Simulation summary

Formula, Space group, System, Method, Remark, Result
SiH₃I(ads) on PtSi(011) (b < a < c setting) with outermost Si layer, -, -, r²SCAN+rVV10//rev-vdW-DF2, the same calculation in rev-vdW-DF2 missed its lab check, "E_ads (negative if bound) -0.54 eV; formation energy E_f with respect to gaseous SiH₄, HI and H₂ -1.24 eV"
t-phase (P42/nmc) HfO₂ with Si dopants on 3.12% of cation sites and non-charge-compensating vacancies on 3.12% of O sites, -, "fully relaxed Hf₃₁SiO₆₂ supercell, one special quasi-random structure", LDA, not checked against measurements, computed band-gap energy (counting any defect levels) 1.35 eV
"Cl⁻ formation from gaseous MgCl(SH) by electron-induced ion-pair dissociation, leaving Mg(SH)⁺", -, -, PBE0-D3(BJ)//ωB97X-D3(BJ), not checked against measurements, thermodynamic energy threshold E_thr at 0 K 8.48 eV
reaction MoO₂F₂* + Zn* → MoO₂F* + ZnF* on the Mo(110) surface, -, -, rev-vdW-DF2, "the saddle is only one stage's, and another may be higher; a lower path, on which other bonds change too, may exist; the barrier may be too low, as DFT didn't follow the whole path; DFT didn't follow the whole path", "TS Mo···F distance (bond cleavage) 4.01 Å; r(F···Zn) of the newly forming bond in the transition structure 1.79 Å; absolute value of the transition-state imaginary frequency, frozen slab 27 cm^-1; net charge on the adsorbate at the saddle point (Bader partitioning) -1.67 e; ZPE correction to Ea,fwd -0.03 eV"
"Ag/Cu(100), single adatom at a close-packed step", -, -, r²SCAN+rVV10, -, first-neighbor distance to Cu at the foot of the step 2.59 Å; qB at the foot of the step -0.05 e; Hirshfeld local magnetic moment magnitude at the bottom of the step 0.00 μ_B
free-standing (01-11) film of 6 cation layers cut from hexagonal (P-3m1) La2O3, -, "Miller indices referred to a 3.9 × 3.9 × 6.1 Å cell, 2×1 surface cell, 5 H₂O adsorbed per 55 Å² cell on each surface", one-shot HSE06 on r²SCAN+rVV10 orbitals and geometries, not checked against measurements; sensitive to the arrangement of H; the k-mesh can miss a band edge, VBM depth below the mean vacuum level of the two faces 6.55 eV; E_vac − E_CBM averaged over both faces 1.13 eV; computed band-gap energy (counting any surface states) 5.43 eV
silicon, -, "C interstitial adjacent to an As substitutional, charge 0, spin 1/2, about Cs symmetry, nucleus: As with 1 C at 1.90 Å and 2 Si at 2.34 Å, part of the defect, 1.9 Å from the atom with the most spin", r²SCAN on HSE06 geometries, sensitive to the k-mesh, ⁷⁵As nuclear quadrupole coupling constant -98.2 MHz; local spin population from Voronoi analysis -0.009 electrons
H interstitial defect in a low-density amorphous InGaZnO₄ network (5.53 g cm⁻³), -, -, HISS, a learned potential made the glass; not checked against measurements, "std. dev. over samples of the (+1/-1) CTL (lowest-energy site per charge state, hydride sites only at charge -1) 0.09 eV"
(100) facet of LiF, -, "reaction Li(HCOO)* → Li vacancy + Li(HCOO)(g) at a top Li atom (originally bonded to 5 F), surface area of 1.18 nm² per cell", HSE06-D3(BJ)//r²SCAN+rVV10, not checked against measurements, energy change on desorption of the etch product 3.27 eV
amorphous In-Ga-Zn-O (In:Ga:Zn = 1:1:2), -, "O atom (bonded to 2 Ga and 1 Zn; 2.77 Å from the defect) at interstitial H (charge -1; as H on metal; nearest metals Zn at 1.7 Å, In at 1.9 Å, Zn at 2.7 Å, Ga at 2.9 Å and Zn at 3.4 Å)", HSE06 on r²SCAN geometries, such values missed their lab check; a learned potential made the glass; usually not the lowest form at this charge; includes a lasting rearrangement of the glass, C_Q(¹⁷O) 5.95 MHz
"acetylacetone (enol) adsorbed on GaN(0001), with OH on three in four of the top Ga atoms and H2O on the rest", -, "coverage 0.95 per nm², intact", HSE06-D3//r²SCAN+rVV10, "not checked against measurements; the slab has an unscreened polarization field; the surface is metastable, as it has a lower form", adsorption energy E_ads (negative = exothermic) -0.69 eV
clean (101̄0)-oriented AlN surface, -, "C atom (bonded to 3 H and Al; one of 2 alike) of intact adsorbed AlMe3, at a coverage of 1.08/nm²", r²SCAN+rVV10, "at best metastable, as a reacted form is lower", smallest bond length d(C–H) 1.09 Å; maximum C–H bond length 1.10 Å; length of the C–Al bond 1.96 Å; Δz above the uppermost heavy atom of the adsorbate-free surface 2.9 Å
reaction cyclo[C(CH2CH3)CH2CH2CH2CH]* → cyclo[C(CH2CH3)CH2CH2CHCH]* + H* on Ni/Si-terminated NiSi(010) (axes b < a < c), -, -, RPBE//rev-vdW-DF2, not checked against measurements, ΔrE for separately adsorbed species 0.40 eV
the aqueous cleavage of the Si-O bond of Si(OH)3-OSiH3 (a cluster model of SiO2) by HF2⁻, -, "no further explicit waters, etchant at 1 mol/L, associative path", PBE0-D3(BJ)/SMD//B3LYP-D4, "this method missed its lab check; the change with temperature is unreliable; with so few waters the separated reactants lie too high, so the etchant seems too reactive", log10(k_Eyring/s⁻¹) per bond at 80 °C with 1 mol/L etchant 6.6
GeO₂/Ge(001) interface with a nearby oxygen vacancy, -, "0.6 Å into the amorphous GeO2 from interface 1, total charge 0, reaction: Ge-Ge + HF → Ge-F + H-Ge", HSE06, one path at one site in one model; the bonds that change differ from those named; may include a change elsewhere in the stack; not checked against measurements, energy barrier from the initial state to the transition state 1.00 eV
splitting of surface-bound Si₂H₆ into surface-bound SiH₃SiH₂ and one hydrogen adatom on the Si termination of C54-TiSi₂(111) precovered with CH₃CH(CH₃)O at an areal density of 4.4 nm⁻², -, in-plane cell area 1.36 nm², harmonic transition-state theory on r²SCAN+rVV10//rev-vdW-DF2, "the same calculation in rev-vdW-DF2 missed its lab check on clean surfaces' barriers; the surface itself rearranges; the layer rearranges into a lower form than its reference; an adsorbed state may be short-lived; the layer has a lower arrangement that the search missed; counts from the reactant's rearranged layer; the top may be too high, as its layer is in a higher form than the reactant's; the search may have missed a lower arrangement of the layer; the barrier may be far too high, as the top wasn't joined to the reactant; no saddle, as the path falls straight to the products; further bonds break past the saddle", "200 °C forward rate constant, log10(k/s⁻¹) 1.1; 300 °C forward rate constant, log10(k/s⁻¹) 2.4; 400 °C forward rate constant, log10(k/s⁻¹) 3.3"
In₂I₆ in the solid state, -, "molecular crystal, sp. gr. P21/c, Z(primitive) = 2, assumed isotypic with the Ga analogue", r²SCAN+rVV10//rev-vdW-DF2, "the same calculation in rev-vdW-DF2 missed its lab check on differences between like compounds; melting and decomposition are ignored; the real compound may be bridged, and far less volatile", vapour pressure at 25 °C expressed as log₁₀(p/Pa) -4.5; vapour pressure at 150 °C expressed as log₁₀(p/Pa) 1.6; vapour pressure at 200 °C expressed as log₁₀(p/Pa) 3.1; vapour pressure at 250 °C expressed as log₁₀(p/Pa) 4.4; temperature giving 1 Torr saturation vapor pressure over the solid 439 K
HfSiO₄ (amorphous), -, one Ar atom, r²SCAN on r²SCAN+rVV10 geometries, not checked against measurements; a learned potential made the glass, "insertion energy at the most favorable site (from the gas phase, negative when bound, median across 5 cells) 0.01 eV"
anosovite-type tantalum(V) nitride, -, Zn interstitial, r²SCAN with HSE06 band edges, a further charge may be stable; a lower state may be missing, "maximum stable charge state, q_max 2 e; q_min (lowest stable charge state) 0.00 e"
the gas-phase dissociation PF5 → PF4 + F, -, -, B2GP-PLYP-D3(BJ)//ωB97X-D3(BJ), not checked against measurements, bond dissociation energy (BDE) at 0 K 5.51 eV
AlFI₂(a) → AlI₂(a) + F(a) on NiAl(110)-Al/Ni, -, -, harmonic transition-state theory on optB88-vdW//rev-vdW-DF2, the same calculation in rev-vdW-DF2 missed its lab check on barriers, "log10 kb (s⁻¹ per site, unit coverages) at 300 °C 12.0; base-10 logarithm of the reactive sticking coefficient at 300 °C 0.0"
gaseous IrI⁻, -, "quartet, anion of: iridium monoiodide", B2GP-PLYP-D3(BJ)//ωB97X-D3(BJ), a ground state's spin is unsure, doublet-state electronic energy with respect to the quartet state 0.17 eV
one Cr atom on free-standing pristine monolayer 1H-TaS2, -, where it lands, rev-vdW-DF2, the spin state depends on the k-mesh, Cr magnetic moment (Hirshfeld) 2.68 μ_B; total magnetisation 2.53 μ_B
4H-silicon carbide, -, "O atom occupying a C lattice site, 4H polytype, off-center O on the hexagonal C site, neutral charge state, defect concentration 1×10²⁰ cm⁻³, directionally averaged", PBEsol (partly with r²SCAN force constants) + T-matrix and Boltzmann transport, "the same calculation in r2SCAN missed its lab check; from a small supercell, whose images affect the defect strongly", LTC at 300 K with a 20 nm boundary MFP 23.7 W/m·K; LTC at 300 K with a 100 nm boundary MFP 47.2 W/m·K; LTC at 300 K with a 1000 nm boundary MFP 77.7 W/m·K
Me-amd* + H₂O₂* → HMe-amd* + OOH* on the Ni(111) surface, -, "HMe-amd: N,N'-dimethylacetamidine, Me-amd: N,N'-dimethylacetamidinate", harmonic transition-state theory on r²SCAN+rVV10//rev-vdW-DF2, the same calculation in rev-vdW-DF2 missed its lab check on barriers; a reactant or product has no intact minimum, "200 °C forward rate constant per site at unit coverages, log10(k/s⁻¹) 11.2; 300 °C forward rate constant per site at unit coverages, log10(k/s⁻¹) 11.3; 400 °C forward rate constant per site at unit coverages, log10(k/s⁻¹) 11.4"
loss of F⁻ from gaseous POF₂⁻ to give POF, -, -, ωB97M-V//ωB97X-D3(BJ), not checked against measurements, ΔE of dissociation at 0 K 3.12 eV
Ru(0001) (clean surface), -, "reaction HfCl4 → HfCl3* + Cl* at a full inhibitor layer of butanal (bound by butanal → C4H7O* + ½ H2; 3.8 per nm²), less one molecule per cell,, in-plane cell area 1.57 nm², pressure of the gas 10 Pa", transition-state theory on rev-vdW-DF2//r²SCAN+rVV10, "not checked against measurements; from a constrained structure, not a true saddle; the inhibitors move aside, over an unknown barrier; the product can fall back, so it assumes a further step that takes 1 s; with estimated vibrations", "log10 of the site-normalised net rate (s⁻¹) at 150 °C, parallel reactions not considered 3.0; log10 of the site-normalised net rate (s⁻¹) at 250 °C, parallel reactions not considered 2.6; log10 of the site-normalised net rate (s⁻¹) at 350 °C, parallel reactions not considered 2.3"
NaSn2As2, R-3m, r2SCAN structure, LAK, "without dispersion, so weakly bound layers or chains may lie too far apart", "specific Sharvin conductance, (0001) plane 0.146 ×10¹⁵ S/m²; specific Sharvin conductance, (101̄0) plane 0.225 ×10¹⁵ S/m²; specific Sharvin conductance, (112̄0) plane 0.229 ×10¹⁵ S/m²; specific Sharvin conductance, (101̄1) plane 0.221 ×10¹⁵ S/m²"
bond scission in a free Al(SiH₃)Cl molecule to form AlCl and SiH₃, -, -, B2GP-PLYP-D3(BJ)//ωB97X-D3(BJ), not checked against measurements, bond dissociation energy (BDE) at 0 K 1.03 eV
interstitial O in amorphous Ga-Zn oxide (Ga:Zn = 5:1), -, "at a site where it rests at charge 0 as a peroxide ion, with O bonded to Zn at 2.05 Å, Ga at 2.11 Å, Ga at 2.34 Å, and O bonded to Ga at 1.83 Å", HSE06, "a learned potential made the glass; not checked against measurements, and a related check on crystals missed; a single hole may be bound too weakly; one site in one model", (0/−) defect level below the bottom of the conduction band 1.33 eV; (−/2−) defect level below the bottom of the conduction band 1.88 eV; (0/−) defect level above the top of the valence band 2.17 eV; (−/2−) defect level above the top of the valence band 1.62 eV
"amorphous HfO2 with 6.7 OH per nm², then modified (OH replaced by F: 0.8 per nm²)", -, "recoil ejection of F from the surface, single trajectory, topmost F bonded to 1 surface Hf atom and given 8.367 eV of kinetic energy along the outward normal, 1.19 nm² supercell, T = 0 K", r²SCAN molecular dynamics, the fragment may still share charge with the slab where its flight was stopped; a learned potential made the glass, restoring force on the fluorine atom at t = 5.97 fs 2.81 eV/Å; restoring force on the fluorine atom at t = 12.51 fs 2.44 eV/Å; restoring force on the fluorine atom at t = 18.52 fs 1.94 eV/Å; restoring force on the fluorine atom at t = 26.44 fs 1.43 eV/Å; restoring force on the fluorine atom at t = 35.11 fs 1.01 eV/Å; restoring force on the fluorine atom at t = 42.61 fs 0.89 eV/Å
freestanding (001)-oriented brookite (Pbca) TiO₂ film 6 cation layers thick, -, "indexed with a = 9.2 Å, b = 5.4 Å, c = 5.1 Å, coverage of 5 HF per 50 Å² on each surface", one-shot HSE06 on r²SCAN+rVV10 orbitals and geometries, not checked against measurements; some molecules are loosely bound and turn easily; sensitive to the arrangement of H; the k-mesh can miss a band edge, VBM depth below the mean vacuum level of the two faces 8.41 eV